Simulation summary

- La2Pd2Al3 (No. 12): r²SCAN interband ε2 at 0.5 eV 78, interband ε2 at 0.75 eV 53, interband ε2 at 1 eV 37, interband ε2 at 1.25 eV 28, interband ε2 at 1.5 eV 23, interband ε2 at 2 eV 18
- Sr3Pd2Sn7 (No. 65): r²SCAN interband ε2 at 3 eV 13, interband ε2 at 5 eV 5.3
- In4BiTe2 (No. 12): r2SCAN+rVV10 interband ε2 at 3 eV 14, interband ε2 at 5 eV 6.4
- Mg8Rh2Ag (No. 12): r²SCAN interband ε2 at 3 eV 10, interband ε2 at 5 eV 3.6
- NdNiGa (No. 62): r²SCAN interband ε2 at 3 eV 14, interband ε2 at 5 eV 7.5
- Sr2CaPt7Al2 (No. 166): r²SCAN interband ε2 at 3 eV 9.5, interband ε2 at 5 eV 4.7
- SmCu4Ag (F-43m): r²SCAN interband ε2 at 3 eV 10, interband ε2 at 5 eV 6.8
- Ba2ScMg2Bi4 (No. 12): r2SCAN+rVV10 interband ε2 at 3 eV 14, interband ε2 at 5 eV 7.9